Task: estimate the HSE06 result for the C(N)-C(N) associate in c-boron nitride (charge +1, spin 1/2, about C2v symmetry, nucleus: B with 3 N at 1.51 to 1.53 Å, 1.93 Å from the atom with the most spin, mean of 2 alike) (remark: in a test radical the isotropic part was over 25% off the all-electron value).
Answer: isotropic ¹¹B hyperfine coupling constant -2.32 MHz and b(¹¹B) (A∥ = a + 2b) 4.15 MHz